Simulation summary

Q: What does r2SCAN+D3(BJ)-ATM give for BaLa2RuO6 (R-3)?
A: The calculated highest occupied to lowest unoccupied eigenvalue gap is 0.675 eV.

Q: What does PBEsol give for ZrTi2N3 (P-62c)?
A: The E_f is -1.52 eV per atom.

Task: estimate the rVV10 result for ZrNb2Te6 (C2/m).
Answer: E_f -0.50 eV per atom

Q: What does HSE06 give for a neutral Al-site vacancy (V_Al) in LaMn2Al2C (P4/mmm) (24-atom cell, from the pure elements) (remark: doubtful: it includes the strain energy of another functional's geometry)?
A: The formation enthalpy is 0.76 eV.

Q: What does r2SCAN give for KNa2BiBr6 (R3)?
A: The lattice parameter a is 7.566 Å and the unit-cell edge length c is 20.50 Å.

Task: estimate the r2SCAN+SOC result for Sr5Pb3F (Fmmm).
Answer: DOS near EF (about ±0.4 eV) 0.481 states/eV per atom

Task: estimate the PET-MAD-S 1.6 (machine-learned potential) result for the (110) facet of TiNb2Ru3 (P4/mmm) (8.6 Å film).
Answer: surface formation energy 2.34 J/m2

Q: What does PBEsol give for Zr3TaC2N2 (R-3m)?
A: The bulk modulus B is 278 GPa.

Q: What does r2SCAN give for MnGe2 (I4/mcm)?
A: The DOS near EF (about ±0.4 eV) is 0.448 states/eV per atom, the spin polarization P close to the Fermi level is -15.71 % and the largest atomic spin magnetic moment is 2.504 μ_B.

Q: What does SevenNet-0 (machine-learned potential) give for the (001) facet of V11Ir (Immm) (6.2 Å film)?
A: The surface formation energy is 2.75 J/m2.

Q: What does r2SCAN give for TaNbW2Mo4 (P2/m)?
A: The E_f is -0.08 eV per atom.

Task: estimate the SevenNet-0 (machine-learned potential) result for a neutral Li self-interstitial (Li_i) in lithium hexafluoroplumbate (R3) (36-atom cell, from the pure elements).
Answer: formation enthalpy -4.49 eV